r²SCAN run on KNaRu₂O₆ (space group C2/c, no. 15), Cs-on-K substitution (Cs_K), 1 out of 4 (remark: not the ground state; doubtful: two programs disagree under PBEsol) finished: net spin moment of the cell = 8 μB
mBJ run on Sr2AlNbO6 (space group Fm-3m), Pt substituting for Nb, 1 in 4 finished: net spin moment of the cell = 1 μB, largest spin moment on one atom = 0.401 μB
r²SCAN run on Cs2KInCl6 (space group Fm-3m), Hg substituting for In, 1 in 4 finished: net spin moment of the cell = 1 μB, largest spin moment on one atom = 0.151 μB
PBEsol run on NiBiF₅ (space group C2/c, no. 15), Cl-on-F substitution (Cl_F) (site 1 of 3), 1 out of 20 (remark: not the ground state) finished: net spin moment of the cell = 8 μB, largest spin moment on one atom = 1.670 μB
r2SCAN+rVV10 run on RbFeSe2 (space group C2/c), Cl substituting for Se, 1 in 16 finished: net spin moment of the cell = 1 μB, largest spin moment on one atom = 3.564 μB
LDA run on GaAl₂AsSb₂ (space group P3m1, no. 156), Sn-on-Al substitution (Sn_Al) (site 1 of 4), 1 out of 16 (remark: doubtful: the moment doesn't fit the electron count, so bands are partly filled on this k-mesh) finished: net spin moment of the cell = 0.555 μB, largest spin moment on one atom = 0.132 μB
mBJ run on La3SeO3 (space group R-3), N substituting for O, 16.7% N finished: net spin moment of the cell = 1 μB, largest spin moment on one atom = 0.011 μB
r²SCAN run on CoFe (space group P6̄m2, no. 187), Ru-on-Fe substitution (Ru_Fe), 1 out of 18 (remark: doubtful) finished: net spin moment of the cell = 79.66 μB
LDA run on Ag₂In₂GeSe₆ (space group Cc, no. 9), vanadium-on-Ge substitution, 1 out of 4 (remark: doubtful: the moment doesn't fit the electron count, so bands are partly filled on this k-mesh) finished: net spin moment of the cell = 0.889 μB, largest spin moment on one atom = 1.025 μB
BEEF-vdW run on In₂Po₅, Zn-on-In substitution (Zn_In) in a sheet, 1 out of 10 (remark: doubtful) finished: net spin moment of the cell = 0.471 μB, largest spin moment on one atom = 0.044 μB
r²SCAN run on Ir₂CoNi (space group I4/mmm, no. 139), Zn-on-Co substitution (Zn_Co), 20% Zn doping (remark: doubtful) finished: net spin moment of the cell = 16.16 μB
r²SCAN run on Ti₂V₃Fe (space group R3̄m, no. 166), Mn-on-Ti substitution (Mn_Ti), 1 out of 8 (remark: doubtful) finished: net spin moment of the cell = 0.920 μB
r²SCAN run on WSi₂O₆ (space group C2/c, no. 15), Fe-on-W substitution (Fe_W), 1 out of 4 finished: net spin moment of the cell = 4 μB, largest spin moment on one atom = 3.874 μB
r²SCAN run on TlAt (space group Fm3̄m, no. 225), neutral Tl antisite on the At site (Tl_At), 32-atom host supercell finished: net spin moment of the cell = 2 μB
PBEsol run on AcFePb2O6 (space group R3), Ge substituting for Pb (site 2 of 2), 1 in 6 finished: net spin moment of the cell = 14.94 μB, largest spin moment on one atom = 3.889 μB
r2SCAN+rVV10 run on L10 FePt (space group P4/mmm), Ga substituting for Fe, 1 in 16 (remark: doubtful) finished: net spin moment of the cell = 53.71 μB